Crystal & Symmetry & Case & Theory & Remark & ZPL (e⁻ capture at q = -1) [eV] & Franck-Condon shift d$_{FC}$ for capture of an electron by a center of charge -1 [eV] & Mean phonon energy of the q → q − 1 electron-capture transition with q = -1 [meV] & Huang–Rhys factor S (lower bound, electron capture, q = -1) & Classical ΔE$_b$ for nonradiative electron capture at charge -1 [eV] & Emission linewidth at 300 K for electron capture by the -1 charge state [eV] \\
\hline
tetragonal BaTiO3 & P4mm & Co on Ti's site & r2SCAN with HSE06 band edges & the perfect host is probably unstable at 0 K; this method missed its lab check on levels & 1.67 & 0.92 & 63 & 14.4 & 0.16 & 0.62 \\